Calculated properties

GdSiO3 [P21/c] / r2SCAN meta-GGA / volume 15.5 Å^3/atom
TiTaC2 [#194] / r2SCAN meta-GGA / volume 10.6 Å^3/atom
Sr3Zn2As2S2 [R-3m] / r2SCAN+rVV10 / volume 24.3 Å^3/atom
VGe2 [#180] / r2SCAN+rVV10 / volume 14.3 Å^3/atom
Ga2SbAs [I-42d] / HSE06+D3 / volume 24.7 Å^3/atom
SrMg2As2 [#194] / r2SCAN meta-GGA / volume 25.2 Å^3/atom
Rb9Ti2O9 [P-1] / r2SCAN meta-GGA / volume 22.1 Å^3/atom
MgTi2N3 [#71] / r2SCAN meta-GGA / volume 9.6 Å^3/atom